Compound	Functional	Remark	Result
film of hexagonal AuSn (10-10) on cubic BaSnO3 (110), coincidence cell 2	r2SCAN+rVV10 with HSE06 band edges	this method failed a lab check: a barrier's change between two metals on one substrate	electron Schottky barrier -0.466 eV; hole Schottky barrier 3.05 eV
film of pyrite-type CuS2 (110) on antifluorite Na2Te (110)	r2SCAN+rVV10 with HSE06 band edges	this method failed a lab check: a barrier's change between two metals on one substrate	electron Schottky barrier 1.45 eV; hole Schottky barrier 1.27 eV
TaN (100) contact to 1L MoSSe (S side down)	r2SCAN+rVV10 with HSE06 band edges	this method failed a lab check: a barrier's change between two contacts, against spectra	electron Schottky barrier 0.401 eV; hole Schottky barrier 1.55 eV
film of monoclinic NbSb2 (001) on orthorhombic AlGaN2 (100) [wurtzite (11-20)]	r2SCAN+rVV10 with HSE06 band edges	this method failed a lab check: a barrier's change between two metals on one substrate	electron Schottky barrier 1.85 eV; hole Schottky barrier 2.54 eV
film of orthorhombic Mo2C (101) on cubic BAs (111)A, coincidence cell 3	r2SCAN+rVV10 with HSE06 band edges	this method failed a lab check: a barrier's change between two metals on one substrate	electron Schottky barrier 1.26 eV; hole Schottky barrier 0.494 eV
monolayer GaSe on ZrN(100)	r2SCAN+rVV10 with HSE06 band edges	the sheet didn't stay whole; this method failed a lab check: a barrier's change between two contacts, against spectra	electron Schottky barrier 0.480 eV; hole Schottky barrier 2.51 eV
Au (110) contact to 1L GaSe	r2SCAN+rVV10 with HSE06 band edges	this method failed a lab check: a barrier's change between two contacts, against spectra	electron Schottky barrier 0.809 eV; hole Schottky barrier 2.18 eV
a-LaO0.91N0.39/GaN insulator-semiconductor interface	r2SCAN with hybrid band edges	a learned potential made the glass; this method failed a lab check: barrier for electrons	electron barrier height 0.331 eV
Fm-3m Al(100) on P-4m2 CdZnTe2(100) [zincblende (110)], fit 3	r2SCAN+rVV10 with HSE06 band edges	this method failed a lab check: a barrier's change between two metals on one substrate	electron Schottky barrier 0.698 eV; hole Schottky barrier 0.831 eV
film of hexagonal TaB2 (10-11) on rhombohedral InF3 (10-14), coincidence cell 2	r2SCAN+rVV10 with HSE06 band edges	this method failed a lab check: a barrier's change between two metals on one substrate	electron Schottky barrier 1.14 eV; hole Schottky barrier 5.30 eV
ZrSi2 on a Si (110) substrate, with segregated Pt	r2SCAN with HSE06 band edges	this method failed a lab check: a barrier's change on adding atoms	electron Schottky barrier 0.594 eV; hole Schottky barrier 0.525 eV
Sr5Ge3 on a SiGe (100) substrate	r2SCAN with HSE06 band edges	-	electron Schottky barrier 0.277 eV; hole Schottky barrier 0.757 eV
film of fcc Al (100) on cubic BeSe (110)	r2SCAN+rVV10 with HSE06 band edges	this method failed a lab check: a barrier's change between two metals on one substrate	electron Schottky barrier 1.36 eV; hole Schottky barrier 1.97 eV
P63/mmc Ti2AlN(0001) on F-43m ZnS(111)B, fit 3	r2SCAN+rVV10 with HSE06 band edges	this method failed a lab check: a barrier's change between two metals on one substrate	electron Schottky barrier 1.27 eV; hole Schottky barrier 2.14 eV
Eu on an InAs (100) substrate	r2SCAN with HSE06 band edges	this method failed a lab check: a barrier's change between two contacts on one III–V crystal; this method failed a lab check: a barrier's change between two nitrides or other such compounds on Si or Ge	electron Schottky barrier -0.780 eV; hole Schottky barrier 1.03 eV
film of fcc Cu (111) on orthorhombic MgSiN2 (100)	r2SCAN+rVV10 with HSE06 band edges	this method failed a lab check: a barrier's change between two metals on one substrate	electron Schottky barrier 3.16 eV; hole Schottky barrier 2.42 eV
film of cubic BaNbO3 (100) on cubic NaF (100)	r2SCAN+rVV10 with HSE06 band edges	this method failed a lab check: a barrier's change between two metals on one substrate	electron Schottky barrier 1.78 eV; hole Schottky barrier 7.06 eV
film of cubic TbHg (110) on monoclinic AlNbO4 (110)	r2SCAN+rVV10 with HSE06 band edges	this method failed a lab check: a barrier's change between two metals on one substrate; 4f levels left out	electron Schottky barrier 0.470 eV; hole Schottky barrier 4.65 eV
Pt on a BP (001) substrate	r2SCAN with HSE06 band edges	this method failed a lab check: a barrier's change between two contacts on one III–V crystal; this method failed a lab check: a barrier's change between two nitrides or other such compounds on Si or Ge	electron Schottky barrier 1.37 eV; hole Schottky barrier 0.579 eV
film of orthorhombic YGe (111) on δ-ZnCl2 (100)	r2SCAN+rVV10 with HSE06 band edges	this method failed a lab check: a barrier's change between two metals on one substrate	electron Schottky barrier 1.53 eV; hole Schottky barrier 4.04 eV
Co (0001) on Sr-terminated SrZrO3 (101)	r2SCAN+rVV10 with HSE06 band edges	-	electron Schottky barrier 1.64 eV
ZrN (100) contact to 1L WS2	r2SCAN+rVV10 with HSE06 band edges	this method failed a lab check: a barrier's change between two contacts, against spectra	electron Schottky barrier 0.214 eV; hole Schottky barrier 1.85 eV
film of body-centered tetragonal In (101) on cubic Cu3NbSe4 (110)	r2SCAN+rVV10 with HSE06 band edges	this method failed a lab check: a barrier's change between two metals on one substrate	electron Schottky barrier 0.683 eV; hole Schottky barrier 1.47 eV
film of tetragonal Mo3B2 (100) on orthorhombic SrHfO3 (001)	r2SCAN+rVV10 with HSE06 band edges	this method failed a lab check: a barrier's change between two metals on one substrate	electron Schottky barrier 1.22 eV; hole Schottky barrier 4.52 eV
film of δ-Ni2Si (100) on cubic Li3Sb (100)	r2SCAN+rVV10 with HSE06 band edges	this method failed a lab check: a barrier's change between two metals on one substrate	electron Schottky barrier 1.00 eV; hole Schottky barrier 0.0259 eV
film of cubic LaPb3 (110) on cubic CaO (100), coincidence cell 2	r2SCAN+rVV10 with HSE06 band edges	this method failed a lab check: a barrier's change between two metals on one substrate	electron Schottky barrier 1.58 eV; hole Schottky barrier 3.73 eV
film of L12 NbRh3 (100) on cubic GaSb (100)	r2SCAN+rVV10 with HSE06 band edges	this method failed a lab check: a barrier's change between two metals on one substrate	electron Schottky barrier 0.542 eV; hole Schottky barrier 0.0726 eV
HfSi2 on a GaP (100) substrate	r2SCAN with HSE06 band edges	this method failed a lab check: a barrier's change between two contacts on one III–V crystal; this method failed a lab check: a barrier's change between two nitrides or other such compounds on Si or Ge	electron Schottky barrier 1.20 eV; hole Schottky barrier 1.04 eV
film of C49 ZrSi2 (010) on cubic CaS (100)	r2SCAN+rVV10 with HSE06 band edges	this method failed a lab check: a barrier's change between two metals on one substrate	electron Schottky barrier 0.337 eV; hole Schottky barrier 3.06 eV
film of hexagonal AuSn (0001) on cubic SiGe (110)	r2SCAN+rVV10 with HSE06 band edges	this method failed a lab check: a barrier's change between two metals on one substrate	electron Schottky barrier 0.907 eV; hole Schottky barrier 0.101 eV
Nb (110) on YAlO3 (001)	r2SCAN+rVV10 with HSE06 band edges	-	electron Schottky barrier 2.75 eV
film of hexagonal WN (10-12) on cubic Ge (100)	r2SCAN+rVV10 with HSE06 band edges	this method failed a lab check: a barrier's change between two metals on one substrate	electron Schottky barrier 0.511 eV; hole Schottky barrier 0.160 eV